Calculations on a Cl-for-N substitution (ClN) in Hf$_{4}$C$_{3}$N in P4/mmm ((001)-oriented, in-plane biaxial strain of +1.6%, 1 of 4 sites doped) with DFT (PBE) (remark: doubtful) yield a substitutional energy of 3.1 eV.
With rev-vdW-DF2, we obtain for In substituting for Mo (site 1 of 2) in WMo3Se8 in P-6m2 (1 in 9) (remark: doubtful: the moment doesn't fit the electron count, so bands are partly filled on this k-mesh) a net spin magnetic moment per cell of 0.719 μ_B and a highest spin moment of any atom of 0.200 μ_B.
Calculations on a nanosheet of C with HSE06 hybrid DFT (remark: doubtful) yield a work function φ of 4.3 eV.
Calculations on a neutral native N interstitial (N$_{i}$) in Al$_{2}$NP in R3m (biaxially strained by +0.75% in the (0001) plane (ordered-cell indices), supercell of 28 atoms, chemical potentials of the pure elements) with MACE-MPA-0 (machine-learned potential) yield an E$_{f}$ of 0.5 eV.
Calculations on W$_{3}$MoB$_{8}$ in P3m1 with revTPSS yield a formation energy per atom of -0.4 eV atom⁻¹.
Calculations on the (100) surface of Y$_{2}$ScInN$_{4}$ in I$\bar{4}$m2 (film 12.0 angstroms in thickness) with r2SCAN meta-GGA yield an E$_{vac}$ − E$_{CBM}$ of 2.2 eV.
Calculations on the (100) surface of Ge$_{2}$Si$_{3}$ in C2/m (H-terminated 17.1 Å slab) with HSE06@PBE yield an E$_{vac}$ − E$_{VBM}$ of 4.9 eV.
With DFT (PBEsol), we obtain for Zr$_{4}$Al$_{2}$CS in P$\bar{3}$m1 a cell length a of 3.337 Å and a c-axis lattice parameter of 14.89 Å.
Calculations on a neutral Cu monovacancy (VCu) in a sheet of CuTe (supercell size: 32 atoms) with DFT (PBEsol) yield a work function φ of 4.7 eV.
With GFN1-xTB (tight binding), we obtain for Ga$_{2}$AlPAs$_{2}$ in C2 an average volume per atom of 23 Å³/atom.
With PBE+rVV10L, we obtain for a nanosheet of MoSeTe in R3m (3 layers thick) (remark: doubtful) an E$_{vac}$ − E$_{VBM}$ of 5.4 eV.
Calculations on PdNiSi$_{2}$ in Pmn2$_{1}$ with DFT (PBEsol) (remark: without LO-TO splitting) yield an ω$_{max}$(Γ) of 435 cm^-1.